Simulation summary

r²SCAN+rVV10 with PBEsol's Born charges and ε∞ run on cell of 16 MgO formula units in the NaCl structure with 2 Be substituting for Mg, one quasi-random cell, (001) film at -1% biaxial strain, space group P1, pseudocubic axes a ≤ b, single domain at 0 K and fixed strain (remark: not checked against measurements; r2SCAN+rVV10 missed a lab check of how strain shifts anatase's soft mode; r2SCAN+rVV10 misses the rise in permittivity seen in real (Be,Mg)O films) finished: out-of-plane induced polarization at 1 MV/cm (softer sense) = 0.82 μC cm⁻², energy density ∫E dP on charging to 1 MV/cm in the softer of the two out-of-plane directions = 0.41 J/cm³
r²SCAN+rVV10 run on amorphous organosilicate dielectric (SiCOH) averaging 0.67 methyl groups per silicon atom (simulated as Si₂₇C₁₈O₄₅H₅₄), reaction Si-O + H2O → Si-OH + H-O of one molecule with one Si-O bond, pre-reaction complex at one representative 1.62 Å Si–O bond, attacked Si coordinated by 3 O and 1 C, leaving O by 2 Si, Si–O–Si angle 150° (remark: the glass is a bond-switching model) finished: r(Si_attacked–O_leaving) = 1.62 Å, distance from the molecule-derived O to the attacked Si site = 3.30 Å, internuclear distance r from the transferred H to the O of the attacking molecule = 0.97 Å, interatomic distance between the departing O and the migrating H = 3.47 Å
DFT (r2SCAN) run on InGaZnO₄ in the amorphous state, O atom (bonded to 2 Ga and 1 Zn; to 1 In, 2 Ga and 1 Zn without the defect; 2.62 Å from the defect) at an O vacancy (charge 0; the missing O was bonded to 2 Ga and 1 Zn; nearest metals Ga at 2.3 Å, Zn at 2.7 Å, Ga at 3.1 Å, Ga at 3.2 Å and Zn at 3.5 Å) (remark: not checked against measurements; a learned potential made the glass; includes a lasting rearrangement of the glass; with the core hole its sign may differ) finished: initial-state chemical shift of the O 1s binding energy from its mean in the defect-free film = -0.06 eV, defect-induced initial-state shift in the O 1s binding energy of the same atom = 0.02 eV
DFT (r2SCAN) run on ZrN (space group Fm-3m), Si diffusing by the vacancy mechanism, Zr-site substitutional–vacancy pair, vacancy also on the Zr site (remark: not checked against measurements; activation energies built on it missed their lab check) finished: migration barrier in all three dimensions = 3.86 eV, energy of the highest solute–vacancy exchange transition state above the lowest-energy solute–vacancy pair = 1.17 eV
harmonic transition-state theory on RPBE//rev-vdW-DF2 run on AlFI₂(ads) → AlI₂(ads) + F(ads) on Al-terminated Al₃Ti(110) finished: log10(kf/s⁻¹) at 200 °C = 8.2, log10(kf/s⁻¹) at 300 °C = 9.0, log10(kf/s⁻¹) at 400 °C = 9.6, common logarithm of the rate constant of the back reaction in s⁻¹ per site, at 300 °C and unit coverages = 11.2, log10 of the reaction probability per incident gas molecule at 300 °C = 0.0
r²SCAN+rVV10 run on Si₀.₅Ge₀.₅(100) (2×1) reconstruction with one F on each atom of the dimers, etch step F(g) → F (on the site's own Si), with the surface's Ge-Si (the named bond) parted (the first reaction of F• near the Si-Ge dimer bond of (*Ge)2(*GeF)SiF), initial first coordination shell of one Si: F at 1.59 Å and Ge at 2.38, 2.39, 2.46 Å, in-plane cell area 1.22 nm² (remark: not checked against measurements; one random arrangement of the alloy) finished: energy change from the separated reactants to the product = -4.49 eV
transition-state theory on r²SCAN+rVV10 run on amorphous WO₃, OH coverage 4.1 nm⁻² (native WOx model), reaction Ru(cymene)(chd) → C16H21Ru* + H* (by C-H scission; Ru(cymene)(chd) = (1,3-cyclohexadiene)(p-cymene)ruthenium), 1.46 nm² supercell, gas pressure 10 Pa (remark: this method missed its lab check on sticking probabilities; a lower path may exist; an electron probably moves on adsorption; one patch of a glass that a learned potential made; the adsorbed molecule is an ion; the product can fall back, so it assumes a further step that takes 1 s; with estimated vibrations) finished: log10 of the net turnover frequency in s⁻¹ at 150 °C, neglecting competing reactions = -16.5, log10 of the net turnover frequency in s⁻¹ at 250 °C, neglecting competing reactions = -16.4, log10 of the net turnover frequency in s⁻¹ at 350 °C, neglecting competing reactions = -16.3, log10 of the net turnover frequency in s⁻¹ at 450 °C, neglecting competing reactions = -16.2
HSE06 on r²SCAN+rVV10 geometries run on Mg-Ti co-doped h-BN-like Al₀.₆₇Sc₀.₃₃N (8.33% Mg, 8.33% Ti of cation sites), constrained to be planar, zero stress, one Al₂₄Sc₁₆Ti₄Mg₄N₄₈ special quasirandom structure (SQS) (remark: not checked against measurements) finished: valence-band maximum relative to that of the wurtzite phase, aligned at the anions = 0.83 eV, conduction band edge position relative to the wurtzite conduction band edge, aligned at the anions = -0.39 eV
hybrid DFT (HSE06) run on α-quartz SiO₂, C_Si-As_Si pair, charge 0, spin 1/2, about C1 symmetry, nucleus: O with 1 Si at 1.62 Å and 1 As at 1.81 Å, 1.81 Å from the atom with the most spin (remark: this charge is never the stable one) finished: ¹⁷O principal hyperfine coupling constant (smallest in magnitude) = -82.5 MHz, ¹⁷O principal hyperfine coupling constant (middle by magnitude) = -82.8 MHz, ¹⁷O HFC principal value Aii (greatest in magnitude) = -188 MHz, core contribution to the ¹⁷O Fermi contact term = 27.7 MHz
TASK on r²SCAN geometries run on InGaZnO₄:Nb (R3m) at a doping concentration of 7.7×10²⁰ cm⁻³ (6.25% of Zn replaced), crystalline, separate Ga and Zn layers, periodic dopants (q = 0), undoped r2SCAN cell, w/o SOC (remark: not checked against measurements; dopant states pin the Fermi level, so the carrier count is an estimate) finished: Nb character at the bottom of the conduction band = 0.3 %, difference in conduction band edge energy between spin channels (minority minus majority) = 0.031 eV
r²SCAN ΔSCF on HSE06 geometries run on HfO2/SiO2 on Si(001), O atom (bonded to 2 Si at 1.64 to 1.68 Å and 1 Hf at 2.54 Å; 0.9 Å into the amorphous SiO2 from the SiO2/HfO2 interface nearest the channel's lower face) in a stack (remark: atoms' shifts narrowly missed their lab check; one small model of the interface) finished: O 1s core-level shift (CLS) from the average BE inside the amorphous SiO₂ covering the channel's upper face = 0.69 eV
transition-state theory on optB88-vdW//r²SCAN+rVV10 run on clean (100)-oriented TiN surface, reaction [C2F3O2]* + MoO2Cl2 → Cl* + [C2F3O2]MoO2Cl* at a full inhibitor layer of CF3COOH (bound by CF3COOH → C2O2F3* + ½ H2; 5.6 per nm²), less one molecule per cell,, 1.78 nm² supercell, gas pressure 10 Pa (remark: not checked against measurements; an unconfirmed saddle; the product can fall back, so it assumes a further step that takes 1 s; with estimated vibrations) finished: log10 of the net turnover frequency in s⁻¹ at 250 °C, neglecting competing reactions = -22.6, log10 of the net turnover frequency in s⁻¹ at 400 °C, neglecting competing reactions = -20.2, log10 of the net turnover frequency in s⁻¹ at 550 °C, neglecting competing reactions = -19.3
rev-vdW-DF2//r²SCAN+rVV10 run on NiCl₂ surface with (10-14) orientation, reaction Ni(hfac)2* → Ni vacancy + Ni(hfac)2(g) at a top Ni atom (originally bonded to 5 Cl), cell area 1.44 nm² (remark: not checked against measurements; a structure isn't fully relaxed; another spin state is close in energy; crowded by its periodic images) finished: desorption energy of the volatile etch product = 0.84 eV
rev-vdW-DF2 run on reaction H₂* → 2 H* on Si-terminated CoSi₂(111) (remark: this method missed its lab check; the saddle is mainly another motion than the bond's breaking) finished: activation barrier relative to the adsorbed reactant = 0.56 eV, apparent activation barrier, referenced to the gas-phase reactant = 0.51 eV
DFT (r2SCAN) run on Ir on Pd's site in amorphous Pd80Si20, mean over sites (remark: a learned potential made the glass) finished: atoms-in-molecules (AIM) charge on Ir = -0.79 e, Bader region volume of the Ir atom = 18.4 Å^3, local magnetic moment of Ir = 0.0 μB, shortest Ir–X distance (X = any atom) = 2.34 Å
transition-state theory on HSE06-D3(BJ)//r²SCAN+rVV10 run on a-Ta₂O₅ with a surface OH coverage of 4.7 per nm², reaction Ru(tmm)(CO)3 → Ru(tmm)(CO)2* + CO (Ru(tmm)(CO)3 = tricarbonyl(trimethylenemethane)ruthenium) at a full inhibitor layer of acetylacetone (enol) (bound by Hacac + OH* → C5H7O2* + H2O; 3.1 per nm²), less one molecule per cell,, 1.27 nm² supercell, gas pressure 10 Pa (remark: not checked against measurements; an unconfirmed saddle; one patch of a glass that a learned potential made; the slab has a lower form; with estimated vibrations) finished: log10 of the net turnover frequency in s⁻¹ at 150 °C, neglecting competing reactions = -8.8, log10 of the net turnover frequency in s⁻¹ at 250 °C, neglecting competing reactions = -7.0, log10 of the net turnover frequency in s⁻¹ at 350 °C, neglecting competing reactions = -5.8
PBEsol ΔSCF on r²SCAN geometries run on ZrHfO₄ (space group Pc), La_Zr, polar orthorhombic phase, Hf and Zr in alternate (001) planes, charge -1, atom: O with 1 Hf at 2.01 Å, 1 Zr at 2.05 Å and 1 La at 2.22 Å, 2.2 Å from the defect (remark: such values missed their lab check) finished: ΔEB(O 1s) relative to the same site in the perfect lattice = -0.38 eV, O 1s BE shift referenced to the mean over O sites in the pristine host = -0.61 eV
B3LYP-D4/C-PCM with no outer waters run on aqueous [Ca(C₆H₅O₇)(H₂O)₅]⁻ ion, dodecahedral, singlet, ligand bound by 1 alcohol OH and 2 carboxyl O, protonated at coordinated alcohol O; ligand, in any protonation state: citrate finished: length of the shortest bond between Ca and a carboxyl O of the ligand = 2.405 Å, longest bond distance between Ca and a carboxyl O of the ligand = 2.422 Å, bond length from Ca to the ligand's alcohol OH = 2.419 Å, shortest Ca–Ow bond distance = 2.445 Å, longest Ca–O(aqua) distance = 2.537 Å
ωB97M-V//ωB97X-D3(BJ) run on gaseous ZnMe(PMe3), name: methyl(trimethylphosphine)zinc (remark: not checked against measurements) finished: IP_ad = 4.38 eV
rev-vdW-DF2 run on bare Cu(111), ordered monolayer of the alkyne C12H5F17 (R-C≡CH → RCC* + ½ H2, R = 1H,1H,2H,2H-perfluorodecyl), 3.04 molecules per nm², 1 per cell (remark: this kind of calculation missed its lab check; such tilts were far too large) finished: cant angle of the chains from the surface normal = 45 °
HSE06 on r²SCAN geometries run on bulk InAs (F-43m) in which Mg substitutes for 6.25% of the In (N_Mg = 1.1×10²¹ cm⁻³), neutral dopants in a periodic supercell, lattice constants fixed at the undoped r2SCAN+rVV10 values, without SOC (remark: not checked against measurements) finished: depth of the Fermi level below the VBM (pristine host, same hole density, compensating jellium) = 0.299 eV
RPBE//rev-vdW-DF2 run on CH₃CHNCH₃(ads) → CH₃CNCH₃(ads) + H(ads) on Si-terminated IrSi(011) (axes b < a < c) (remark: not checked against measurements) finished: reaction energy with each species adsorbed separately = -0.25 eV
ωB97M-V//PBE0-D3(BJ) run on gaseous Fe(CO)4 (remark: a ground state's spin is unsure) finished: ground-state spin multiplicity = 3
PBEsol on r²SCAN geometries run on Al₂Cu (space group I4/mcm), Ge_Al, chemical-potential range limited by precipitation of the pure elements or by vacancies forming spontaneously, without other compounds as competing phases (remark: not checked against measurements) finished: dissolution energy of Ge from bulk Ge (Cu-rich) = 0.01 eV, dissolution energy of Ge from bulk Ge (Al-rich) = 0.27 eV